Rb2Ag2USe4 in C2/m by r2SCAN+rVV10 shifted to the HSE06 gap → computed onset above band gap 0.53 eV, onset of direct absorption at 10 per μm 2.78 eV, direct absorption at 589 nm 0.14 per μm, efficiency of an ideal solar cell 0.5 μm thick by direct absorption 10.7 %
Sr₃VO₆ (strontium vanadium oxide) in Cmc2₁ by r2SCAN shifted to the HSE06 gap → computed onset above band gap 0.02 eV, onset of direct absorption at 10 per μm 2.38 eV, direct absorption at 589 nm 0.00 per μm, efficiency of an ideal solar cell 0.5 μm thick by direct absorption 13.9 %